Within PBE+D3(BJ), ordered WS1.5Se0.5 (space group P-3m1, No. 164) (+1.2% biaxial strain in the (0001) plane) is found to have a total energy per atom referenced to zero strain of 4.486 meV per atom and an average in-plane stress (σxx + σyy)/2 (tensile > 0) of 3.256 GPa.
Ni2Cu3 (space group C2/m) (-1% biaxial strain in the (001) plane) was studied in PBE, where its total energy per atom referenced to zero strain equals 1.931 meV per atom and its average in-plane stress (σxx + σyy)/2 (tensile > 0) equals -2.452 GPa.